r2SCAN run on zincblende GaP, (V_P + H_i) complex, lowest-energy configuration for each charge state (remark: not checked against measurements) finished: lowest principal value of the defect elastic dipole, q = +2, Fermi energy at the valence-band maximum (expansion positive) = 4.5 eV, middle eigenvalue of the elastic dipole tensor, charge state +2, EF at the valence band maximum (positive for lattice expansion) = 6.0 eV, largest principal value of the elastic dipole tensor in charge state +2 with the Fermi level at the VBM (positive for lattice expansion) = 6.0 eV
r²SCAN+rVV10 run on wz-AlN with a cation-site B concentration of 2.08%, fully relaxed Al47BN48 supercell, one special quasi-random structure (remark: this method missed its lab check) finished: ε∞,⊥ = 4.21, high-frequency dielectric constant parallel to the c axis = 4.40
r²SCAN on r²SCAN+rVV10 geometries run on pristine W(110), surface W atom (bonded to 10 W, and to Hf and I of the adsorbate; level with the adsorbate-free surface's top heavy atom; one of 4 alike) beside intact adsorbed HfI4, adsorbate coverage of 0.88 per nm² (remark: partly dissociated, with a bond stretched by over 18%) finished: Bader effective charge of tungsten in the ground state = -0.10 e, QTAIM charge of W in the presence of the core hole, including the hole's charge = -0.70 e, peak-to-peak variation of the initial-state tungsten 4f7/2 shift among like atoms = 0.25 eV
PBEsol (partly with r²SCAN force constants) + T-matrix and Boltzmann transport run on bixbyite In2O3, S_O defect, neutral charge state, defect density 1×10²⁰ cm⁻³ (remark: the same calculation in r2SCAN missed its lab check) finished: average rate of phonon scattering by defects at 0.5 THz = 0.023 ns⁻¹, average rate of phonon scattering by defects at 1 THz = 0.38 ns⁻¹, average rate of phonon scattering by defects at 1.5 THz = 2.4 ns⁻¹, average rate of phonon scattering by defects at 2 THz = 15 ns⁻¹, average rate of phonon scattering by defects at 3 THz = 52 ns⁻¹, average rate of phonon scattering by defects at 4 THz = 54 ns⁻¹